1. (110) face of bare niobium, ordered monolayer of the carboxylic acid C11H5F17O2 (R-COOH → RCOO* + ½ H2, R = 1H,1H,2H,2H-perfluorodecyl): optB88-vdW on rev-vdW-DF2 geometries (remark: not checked against measurements; a small difference, which magnifies errors; at one density or more, a carboxylate has bent over, and binds through its carbon too) reaction energy per added molecule (on going from 2.61 to 3.26 per nm², negative if favourable) -5.5 eV, reaction energy per added molecule (on going from 3.26 to 3.72 per nm², negative if favourable) -3.0 eV
2. diffusion of the pair of substitutional As and a vacancy on Si sites along the (101) twin boundary in MnP-type NiSi: r2SCAN meta-GGA (remark: not checked against measurements) segregation energy from the same defect in bulk NiSi (negative if bound) -0.05 eV
3. α-aluminum(III) oxide in R-3c, #167, vanadium replacing Al, charge 0, spin 1, about C3 symmetry, nucleus: Al with 6 O at 1.85 to 1.97 Å, 2.81 Å from the atom with the most spin, mean of 3 alike: PBEsol on HSE06 geometries quadrupole coupling eQVzz/h of ²⁷Al 1.57 MHz, net spin on the atom (in its Voronoi cell) 0.003 electrons
4. N diffusion along the Σ19 (116)[1-10] symmetric tilt grain boundary in bcc Mo: GGA-PBEsol (remark: the same calculation in r2SCAN missed its lab check) activation energy including any defect formation (along [1-10]) 0.83 eV, activation energy including any defect formation (along [33-1]) 2.65 eV, activation energy in the easiest direction minus the bulk's 0.03 eV, activation energy in the easiest direction minus the bulk's, plus the segregation energy -2.08 eV
5. SnSSe/SnS2 heterobilayer (top/bottom) in AbC/CaB stacking, upper layer Se-Sn-S bottom to top, stacking notation starts at the bottom, capitals mark anions, common in-plane lattice imposed on the layers: HSE06-D3(BJ) on r2SCAN+rVV10 geometries (remark: not checked against measurements; sensitive to the layer spacing, which this method didn't relax) energy relative to AbC AbC stacking 118.15 meV per unit cell
6. freestanding ZrO2 membrane with (112) faces and 8 cation layers, derived from the tetragonal P42/nmc polymorph, Miller indices referred to a 3.6 × 3.6 × 5.2 Å cell, NH substituted for O, 1 per 37 Å² surface cell on each side: HSE06 on r2SCAN+rVV10 geometries (remark: not checked against measurements; sensitive to the arrangement of H; the k-mesh can miss a band edge) electron affinity (mean of both faces) 1.48 eV, calculated band gap (counting any surface states) 5.0 eV
7. a-In-Ga-O (cation ratio In:Ga = 2:1), Ga atom (bonded to 4 O; 3.44 Å from the defect) at an O vacancy with one H 2.6 Å away (charge -1; as H on metal; the missing O was bonded to 2 In and 1 Ga; the metals nearest to the vacant site are In at 1.4 Å, In at 1.9 Å, Ga at 2.2 Å, In at 3.4 Å and In at 3.4 Å): HSE06 on r2SCAN geometries (remark: such values missed their lab check; a learned potential made the glass; metals trap two of the electrons, and in HSE06 such forms are almost never as stable as charge +1) quadrupole coupling C_Q of ⁷¹Ga -14.6 MHz
8. a-In-Zn-O (cation ratio In:Zn = 1:2), O atom (neighbours Zn at 1.93 Å (which has 4 O), Zn at 2.02 Å (4 O), In at 2.18 Å (6 O), In at 2.29 Å (4 O); 3.2 Å from the defect) at an O vacancy holding one H (charge -1; as H on metal; the missing O was bonded to 2 In and 2 Zn; nearest metals Zn at 1.9 Å, In at 2.1 Å, In at 2.3 Å, Zn at 2.7 Å and Zn at 3.2 Å): LAK ΔSCF on r2SCAN geometries (remark: not checked against measurements; a learned potential made the glass; it may ionize in a larger cell; metals trap two of the electrons, and in HSE06 such forms are almost never as stable as charge +1; without the cell's charged background, about 0.2 eV higher per unit of positive charge) core-level O 1s binding-energy shift (relative to its element's mean in the defect-free film) -0.57 eV
9. near-interface Ga dangling bond (three N neighbours) with an extra Cl, SiO2 on polar-face GaN, distance from interface 1 0.6 Å, within GaN, (0001) Ga-face in contact with SiO2: HSE06 hybrid DFT (remark: one site in one model; the passivant doesn't stay bonded at the defect; the defect moves or rebonds away from this site; its depth differs with its charge) net spin moment (charge state -2) 0.00 μB, length of the Cl atom's shortest bond, to Ga (charge state -2) 2.227 Å, intrinsic atomic orbital (IAO) charge of the Cl atom (charge state -2) -0.21 e
10. 2H-tungsten(IV) selenide, Se-site vacancy, spin magnetic moments of 0 and 1 μB in charge states 0 and -1, respectively: HISS (remark: from an extrapolated curve; such barriers missed their lab check, and real ones can be far lower) classical capture barrier from the configuration-coordinate curves (electron capture at charge 0) 0.23 eV
11. Rh2Si in Pnma, #62, interstitial C complexed with a Rh-site vacancy, 4c-site Rh vacancy, first neighbor Si at 2.39 Å: RPBE + defect scattering theory (remark: not checked against measurements) residual resistivity in the dilute limit (averaged over directions) 63.8 μΩ cm per at.%
12. ordered Ga0.5Al0.5Sb in P-4m2, #115, Cr replacing Al, ordered alloy, under the most favorable growth conditions for the defect, Δμ_Cr = -0.13 eV and Δμ_Al = -0.31 eV relative to the elemental phases: r2SCAN+rVV10 with HSE06 band edges (remark: not checked against measurements) formation energy with Fermi level at valence band top (charge 0) 1.60 eV, formation energy with Fermi level at valence band top (charge -1) 2.20 eV, formation energy with Fermi level at valence band top (charge -2) 3.28 eV, formation energy with Fermi level in mid gap 1.60 eV
13. amorphous 5:1:6 indium-gallium-zinc oxide, In atom (with a share of the trapped electrons; neighbours O at 2.07, 2.12, 2.14 and 2.16 Å; nearest metal In at 3.02 Å; 1.91 Å from the defect) at an O vacancy (charge 0; the missing O was bonded to 2 In and 2 Zn; nearest metals In at 1.8 Å, In at 1.9 Å, Zn at 2.0 Å, Zn at 2.6 Å and Ga at 3.7 Å): HSE06 ΔSCF on r2SCAN geometries (remark: not checked against measurements; a learned potential made the glass) core-level In 3d binding-energy shift (relative to its element's mean in the defect-free film) 0.11 eV
14. hydroxylated wurtzite ZnO(0001), with 5.6 bridging OH per nm², surface O atom (bonded to Zn, and to Si of the adsorbate; accepting an H bond from O; 0.6 Å above the adsorbate-free surface's top heavy atom) beside reacted SiH2I2 (split into SiH2 (on O) and 2 × I (on Zn)), coverage 0.92 per nm²: HSE06 ΔSCF on r2SCAN+rVV10 geometries (remark: its lab check passed, but had no case like this; the slab has an unscreened polarization field; the slab's own field lowers the top's lines by roughly 0.2 eV against the substrate's; other products may be lower) core-level O 1s binding energy (from the vacuum level of the adsorbate-free surface, calibrated to one measured line) 533.61 eV, core-level O 1s binding-energy shift (relative to the substrate's own line) 0.49 eV
15. interstitial O near the HfO2/Si(001) interface, 0.7 Å into the Si from interface 1, the upper (001) face of Si against HfO2, bonded to 2 Hf + 1 Si at charge 0, bonded to 3 Hf at charge -2: HSE06 hybrid DFT (remark: one site in one model; a metastable level; includes a wider rearrangement of the stack; its rebonding leaves an atom further out short of a bond; not converged with the cell's size; its depth differs with its charge; this method missed its lab check; includes rebonding) vertical level above valence band of Si (charge -1 to -2) 1.18 eV, relaxation energy after the vertical transition (charge -1 to -2) 0.73 eV, mass-weighted displacement ΔQ between the charge states (-1/-2) 10.9 amu^½ Å
16. Zn on In's site with added H near the interface of amorphous HfO2 on amorphous In2O3, 3.1 Å into the amorphous In2O3 from interface 1: HISS (remark: one site in one model; includes a wider rearrangement of the stack; not checked against measurements) passivation reaction energy (negative if exothermic) exchanging atoms with H2 molecules (Fermi level at mid-gap of amorphous In2O3) -3.05 eV
17. H/Ge(111) at a coverage of one H on every top-layer Ge atom, etch step (*Ge)3GeH + Cl2(g) → (*Ge)2GeHCl + *GeCl (Cl2 breaking the Ge-Ge back bond), simulation box with 1.25 nm² in-plane area: r2SCAN+rVV10 (remark: not checked against measurements; a ligand bridges two atoms, which the equation doesn't show; other bonds change too) reaction energy (from the separated reactants to the product) -0.72 eV
18. layered hexagonal AlN co-doped with 8.33 cat% Ca and 8.33 cat% Hf, held flat, epitaxial constraint: wurtzite-phase (0001), biaxial strain -3%, single quasirandom configuration, Al40Ca4Hf4N48: HSE06 on r2SCAN+rVV10 geometries (remark: not checked against measurements) energy relative to the wurtzite film 584.4 meV per formula unit
19. Si dangling bond back-bonded to two Si and one O near the HfSiO4/Si(001) interface, 0.7 Å into the Si from interface 1, the upper (001) face of Si against HfSiO4, total charge +1, reaction: Si-H + H on an anion → bare Si + H2: HSE06 + transition-state theory with a kT/h prefactor (remark: one path at one site in one model; the reactants have a lower arrangement; this method missed its lab check) log10 of the zero-point-corrected forward rate per second (at 125 °C) 6.1, log10 of the zero-point-corrected forward rate per second (at 400 °C) 9.1
20. aqueous conversion of [Sr(C6H5O2)(H2O)7]⁺ (square antiprismatic, singlet, ligand bound by 1 phenolic O, protonated at phenolic O) to [Sr(C6H5O2)(H2O)6]⁺ (dodecahedral, singlet, ligand bound by 1 phenolic O and 1 phenolic OH, protonated at coordinated phenolic O), balanced by liquid water; ligand, in any protonation state: catecholate: r2SCAN-D4/SMD//B3LYP-D4 with no outer waters (remark: not checked against measurements) standard Gibbs energy change at 25 °C -3.6 kJ/mol
21. gallium mononitride (GaN), Mg replacing Ga complexed with Mg replacing Ga, charge -1, spin 1/2, about Cs symmetry, nucleus: Ga with 4 N at 1.93 to 1.96 Å, 4.96 Å from the atom with the most spin, mean of 2 alike: HSE06 hybrid DFT (remark: the isotropic part lacks core polarization) isotropic ⁶⁹Ga hyperfine coupling a -7.21 MHz, axial ⁶⁹Ga hyperfine coupling b (A∥ = a + 2b) 1.44 MHz
22. amorphous InGaZnO4, O atom (of those within 4 Å) whose 1s level changes most at an O vacancy (charge +2): r2SCAN with half a core hole (remark: such values missed their lab check; a learned potential made the glass; some sites include a lasting rearrangement of the glass) shift of the centroid of the O K-edge absorption (relative to the same atom without the defect, mean over the 11 sites where it's bonded to 1 In, 1 Ga and 2 Zn) -0.19 eV
23. manganese-containing Σ = 3 (112)[1-10] symmetrical tilt boundary in face-centred cubic Rh, substitutional at Rh site, 1.41 solute atoms/nm²: r2SCAN + Landauer transport (remark: this method missed its lab check on pure metals' clean boundaries; the solute hardly binds there; the solute's site lies off the boundary plane; what a magnetic solute adds depends strongly on the functional; may not be converged) specific resistance of one spin channel alone (spin up) 0.812 fΩ m², specific resistance of one spin channel alone (spin down) 0.879 fΩ m²
24. reaction Zr(CH3)2Cp2* → Zr(CH3)Cp2* + CH3* on Si-terminated ZrSi2(021) (axes c < a < b): harmonic transition-state theory on r2SCAN+rVV10//rev-vdW-DF2 (remark: the same calculation in rev-vdW-DF2 missed its lab check on barriers; the saddle is mainly another motion than the bond's breaking) log10 of the forward rate constant in s⁻¹ (200 °C) 7.1, log10 of the forward rate constant in s⁻¹ (300 °C) 8.1, log10 of the forward rate constant in s⁻¹ (400 °C) 8.8, log10 of the backward rate constant in s⁻¹ (300 °C, per site at unit coverages) -2.6, log10 of the reaction probability per collision from the gas (300 °C) 0.0